Calculated properties

Q: What does r2SCAN+rVV10 give for Ge-substituted Hf0.5Zr0.5O2 with the tetragonal P42/nmc structure and an Ge cation fraction of 6.25% (coherent with the (111) plane of the polar phase at +1% biaxial strain, in its own most stable orientation, one SQS supercell (Hf15Zr15Ge2O64)) (remark: this method missed its lab check; the tetragonal cell is distorted, and is tetragonal only on average)?
A: The εr^S (static, mean) is 35.5, the zero-frequency out-of-plane permittivity, strain-clamped, with the fourfold axis roughly 55° from the film normal is 34.6, the smallest principal component of the clamped static dielectric tensor is 19.1, the intermediate principal component of the static permittivity tensor (clamped) is 41.1 and the highest principal component of the static clamped-strain permittivity is 46.2.

Task: estimate the transition-state theory on rev-vdW-DF2//r2SCAN+rVV10 result for the reaction O-H* + MoF6 → O-MoF5* + HF at a full inhibitor layer of ethanol (bound by EtOH + OH* → C2H5O* + H2O; 3.4 per nm²), less one molecule per cell, on amorphous SiO2 with 4.1 OH/nm² (in-plane cell area 1.45 nm², pressure of the gas 10 Pa) (remark: not checked against measurements; one patch of a glass that a learned potential made; the slab has a lower form; with estimated vibrations).
Answer: Arrhenius activation energy of the surface reaction starting from the adsorbed state at 400 °C 0.58 eV, log10 of the rate constant from the adsorbed state in s⁻¹ at 400 °C 6.2, log10(k_rev/s⁻¹) at 400 °C 12.3 and log10 of the reactive sticking coefficient at 400 °C -8.2

Task: estimate the ωB97X-D3(BJ) result for the gas-phase silylation In(CH3)3 + SiHCl3 → In(SiCl3)(CH3)2 + CH4.
Answer: r(In–C) of the reacting bond in the first reactant 2.15 angstrom, Mayer bond order (MBO) of the reactive In–C bond in the first reactant 1.03, Hirshfeld charge of In in the first reactant 0.60 e, second reactant's reacting H–Si bond length 1.47 angstrom and Mayer's bond order for the reacting hydrogen-silicon bond in the second-listed reactant 0.94

Task: estimate the ωB97M-V//ωB97X-D3(BJ) result for the gas-phase ion-pair dissociation e⁻ + Si(SiH3)F → Si(SiH3)⁺ + F⁻ + e⁻ (remark: not checked against measurements).
Answer: thermodynamic threshold energy at 0 K 10.19 eV

Q: What does r2SCAN+rVV10 give for the reaction Ru(tmm)(CO)3 → Ru(tmm)(CO)2* + CO* (Ru(tmm)(CO)3 = tricarbonyl(trimethylenemethane)ruthenium) at a full inhibitor layer of ethanol (bound by EtOH → C2H5O* + ½ H2; 5.4 per nm²), less one molecule per cell, on bare Co(0001) (1.47 nm² cell) (remark: not checked against measurements; from a constrained structure, not a true saddle; the reference layer relaxed to a lower form; the top may be a constrained point on the way into the layer)?
A: The transition-state level, with the zero of energy at the separated reactants is 0.59 eV and the inhibitor-induced shift in transition-state energy (inhibited minus uninhibited surface, each at its best site) is 3.27 eV.

Q: What does r2SCAN give for interfacial Ru at coincident Cu(111)/w-AlN(000-1) (N-terminated) (interfacial solute density of one atom per 0.72 nm², 13:9 surface cells in coincidence at 13.9°, AlN side strained by -2.2% and -2.2%) (remark: not checked against measurements; an idealized interface, with no sites tried inside the AlN; the fracture surfaces are metastable; a lower, rearranged form isn't counted; the conductor would break within itself first; includes a transfer of charge that parted faces wouldn't have)?
A: The free-surface segregation energy of a substitutional solute in bulk copper, segregated to the AlN fracture surface (negative if bound) is -0.89 eV.

Q: What does rev-vdW-DF2 give for O3(ads) → O2(ads) + O(ads) on Rh(111) at an O precoverage of 6.0 nm⁻² (slab cell with a surface area of 1.01 nm²) (remark: this method missed its lab check on clean surfaces' barriers; an adsorbed state may be short-lived; it may split as it lands)?
A: The activation energy (Ea) relative to the adsorbed reactant state is 0.03 eV.

Task: estimate the r2SCAN ΔSCF result for the nearest metal to an H on metal at interstitial H (charge -1) in amorphous multicomponent oxide with In, Ga and Zn cations in a mole ratio of 1:1:4 (remark: not checked against measurements; a learned potential made the glass; without the cell's charged background, about 0.2 eV higher per unit of positive charge; some sites include a lasting rearrangement of the glass; most sites probably have a lower form).
Answer: Ga 2p XPS binding-energy shift from the element's average in the defect-free film (mean over 4 Ga-occupied sites) -0.12 eV, lowest Ga 2p chemical shift from the mean gallium binding energy in the defect-free film (4 sites where the atom is gallium) -0.39 eV, Eb(Ga 2p, highest of 4 Ga sites) − Eb(Ga 2p, defect-free film mean) 0.33 eV, Zn 2p XPS binding-energy shift from the element's average in the defect-free film (mean over 10 Zn-occupied sites) 0.22 eV, lowest Zn 2p chemical shift from the mean zinc binding energy in the defect-free film (10 sites where the atom is zinc) 0.03 eV and Eb(Zn 2p, highest of 10 Zn sites) − Eb(Zn 2p, defect-free film mean) 0.48 eV